[DFT-PBEsol] Mg₄RhPd₂Ag (R3̄m, No. 166), cell parameters taken from Mg₄RhNi₂Ag: computed energy band gap = 0.00 eV
[BEEF-vdW] InGaAsSb (P4/mmm, No. 123), at 1 gigapascals: density of electronic states g(E) within roughly 0.2 eV on either side of the Fermi level = 0.608 states/eV per atom, ⟨vF⟩ = 7.712 10⁵ m/s
[vdW-DF3-opt2] Hf₃TaSiGe (Aem2, No. 39) (remark: doubtful: it includes the strain energy of another functional's geometry): ΔEf = -0.65 eV atom⁻¹
[DFT-PBEsol] Li₂GeTe₃ (Cc, No. 9): harmonic mean of the directional hole effective masses = 0.705 m0, E − E(Imm2 ordering) = -21.61 meV atom⁻¹